| crystal | symmetry | system | method | distance from the As atom to its nearest neighbour, Dy (charge -1) [Å] | displacement of the As atom from the lattice site (charge -1) [Å] |
|---|---|---|---|---|---|
| dysprosium(III) oxide | Ia-3 | arsenic-on-oxygen substitution (As_{O}) | DD-RSH-CAM | 2.54 | 0.73 |